First-principles data

Within r²SCAN, mullite-type Al₅O₉B (010) (outermost layer Al, subsurface a half-occupied layer of O, B, a half-occupied layer of O and 2 Al) is found to have a height of occupied surface states above the valence-band maximum (VBM) of 0.77 eV and a mean tensile surface stress (τ11 + τ22)/2 of 2.5 N/m. Within r²SCAN, Bi₂EuO₄Br (114) (space group P4/mmm) (outermost layer BiO₂, subsurface EuBr) is found to have a height of occupied surface states above the valence-band maximum (VBM) of 0.26 eV and a mean tensile surface stress (τ11 + τ22)/2 of -0.4 N/m. The (100) surface of zircon-type ScAsO4 (space group I41/amd) (ending in O over ScAsO2) was studied in r²SCAN, where its height of occupied surface states above the valence-band maximum (VBM) equals 0.36 eV and its mean tensile surface stress (τ11 + τ22)/2 equals 2.1 N/m. Within r²SCAN+U, TaFeBa₂O₆ (110) (space group Fm3̄m) (outermost layer a half-occupied layer of O, subsurface Ba₂FeTaO₂) is found to have a height of occupied surface states above the valence-band maximum (VBM) of 0.43 eV and a mean tensile surface stress (τ11 + τ22)/2 of 0.4 N/m.